Ca1 Mo1 O8 Pa2 (Cmmm, orthorhombic) | r2SCAN | Mo spin moment magnitude (with SOC): 1.05 Bohr magnetons | net spin magnetisation including spin-orbit coupling: 1.99 μB per formula unit
F6 Sr1 Ta1 (R-3m, rhombohedral) | r2SCAN | formation energy relative to the convex hull: 143 meV atom⁻¹ | crystal binding energy relative to isolated atoms: 5.50 eV/atom | density ρ: 3.77 g/cm^3 | energy of formation including the spin-orbit interaction: -3.620 eV/atom
Al2 Mg5 Sb6 (Pbam, orthorhombic) | r²SCAN+rVV10 | DOS(EF): 0.080 per eV per atom
monazite TbPO4 | r²SCAN shifted to the HSE06 gap (remark: 4f levels left out) | threshold energy for direct absorption of 1 per micrometer: 8.00 eV | calculated absorption onset energy minus bandgap: 0.23 eV | threshold energy for direct absorption of 10 per micrometer: 8.28 eV | 589 nm absorption coefficient due to k-conserving transitions: 0.00 per μm | ideal PCE at 0.5 μm absorber thickness (direct transitions only): 0.0 %
Hf1 Sn1 Y1 (P4/nmm, tetragonal) | r2SCAN | shortest Hf–Sn distance: 3.07 Å | shortest Y–Sn distance: 3.14 Å
As1 Ir1 Te1 (P2_13, cubic) | r²SCAN shifted to the HSE06 gap | 589 nm absorption coefficient due to k-conserving transitions: 4.6 per μm | ideal PCE at 0.5 μm absorber thickness (direct transitions only): 15.1 %
Co1 Ga3 Ru2 (P4/mmm, tetragonal) | r2SCAN | compression modulus: 200 GPa
Pd2 Rh1 Ru1 (R3m, rhombohedral) | r2SCAN | ρλ product along the least favorable axis: 6.77 ×10⁻¹⁶ Ω m²
Al4 Ca2 In1 Pt3 (P-4m2, tetragonal) | r2SCAN | reflectance (λ = 450 nm): 58 % | reflectance (λ = 550 nm): 67 % | reflectance (λ = 633 nm): 69 % | reflectance (λ = 650 nm): 69 %
Cu3 S16 Ti8 (C2/m, monoclinic) | r2SCAN | avg. Bader charge (Cu): 0.68 e | avg. Bader charge (Ti): 1.79 e | avg. Bader charge (S): -1.02 e
CaRh2Ge2 (P4/nmm) | r2SCAN | reflectance (λ = 450 nm): 49 % | reflectance (λ = 550 nm): 54 % | reflectance (λ = 633 nm): 66 % | reflectance (λ = 650 nm): 67 %
AuInTe (P3m1) | HSE06 | calculated E_gap with SO coupling: 0.00 eV
Ge1 La2 Pd6 (R-3m, rhombohedral) | r2SCAN | bare conduction-electron plasma energy Ep: 3.79 eV | minimum Drude plasma frequency over polarization directions: 3.22 eV | position of the lowest plasmon resonance: 10.76 eV | fraction of incident sunlight absorbed by an opaque specimen: 47 % | T_vis of a 10 nm film: 25 % | width of the hyperbolic frequency range: 0.00 eV
B3 Ba3 Ga1 O9 (R-3, rhombohedral) | r2SCAN | B quadrupolar coupling magnitude: 2.67 MHz | highest B NQR frequency: 1.34 MHz
Bi1 Ca2 In8 (P4/mmm, tetragonal) | r2SCAN | formation energy per atom: -0.26 eV/atom
Ag1 Bi1 Se3 (Cmcm, orthorhombic) | r²SCAN+rVV10 | dip position in the reflection spectrum: 690 nm | reflectivity at the bottom of the spectral dip: 41 %
In5S4 (Pa-3) | r²SCAN+rVV10 | 5s orbital population per In atom (occupied states): 1.1 | centroid of the occupied In 5s PDOS (E_VBM = 0): -4.94 eV | 5p orbital population per In atom (occupied states): 1.7 | 3p orbital population per S atom (occupied states): 4.6 | centroid of the occupied S 3p PDOS (E_VBM = 0): -2.48 eV
Au2 Ba1 Bi1 Sn1 (P2_1/m, monoclinic) | r²SCAN+rVV10 | 5p orbital population per Sn atom (occupied states): 3.3 | occupied Sn 5p band center relative to the Fermi level: -2.84 eV | 6s orbital population per Bi atom (occupied states): 1.9 | occupied Bi 6s band center relative to the Fermi level: -10.97 eV | 6p orbital population per Bi atom (occupied states): 3.6 | occupied Bi 6p band center relative to the Fermi level: -2.99 eV
Be1 F4 Na1 Tl1 (P2_1/m, monoclinic) | r²SCAN+rVV10 | formation energy relative to the convex hull: 14 meV atom⁻¹ | crystal binding energy relative to isolated atoms: 4.51 eV/atom | density ρ: 5.43 g/cm^3 | energy of formation including the spin-orbit interaction: -2.923 eV/atom
Ag1 F9 Ni2 Rb3 (C2/m, monoclinic) | r²SCAN+U | calculated electronic band gap: 0.62 eV
Au1 Cu14 Zn1 (Amm2, orthorhombic) | r2SCAN | orbital-resolved DOS at EF for Cu 3d (eV⁻¹ per Cu atom): 0.094 | orbital-resolved DOS at EF for Au 5d (eV⁻¹ per Au atom): 0.084 | orbital-resolved DOS at EF for Zn 3d (eV⁻¹ per Zn atom): 0.007
ussingite (Na2AlSi3O8(OH)) | r2SCAN | avg. Bader charge (Na): 0.90 e | avg. Bader charge (Al): 2.59 e | avg. Bader charge (H): 0.66 e | avg. Bader charge (Si): 3.34 e | avg. Bader charge (O): -1.67 e
F8 Li1 Sr1 W1 (I-4, tetragonal) | r²SCAN+U | avg. Bader charge (Li): 0.92 e | avg. Bader charge (Sr): 1.75 e | avg. Bader charge (W): 3.20 e | avg. Bader charge (F): -0.73 e
ordered Ba0.25Sr0.75Zn (P4/mmm, tetragonal) | r2SCAN | EFG tensor eigenvalue Vzz for Ba: 1.15 ×10²¹ V/m² | EFG asymmetry parameter η at the Ba site: 0.00 | Ba quadrupolar coupling magnitude: 6.55 MHz | highest Ba NQR frequency: 3.27 MHz | EFG tensor eigenvalue Vzz for Zn: -0.85 ×10²¹ V/m² | EFG asymmetry parameter η at the Zn site: 0.91